Calculated properties

Within HSE06 hybrid DFT, ScZrNi4Al2 (space group P-6m2) is found to have a volume of 14.4 Å³/atom.
BeCdHg3Te5 (space group P1) was studied in PET-OMat-S (machine-learned potential), where its volume equals 33.3 Å³/atom.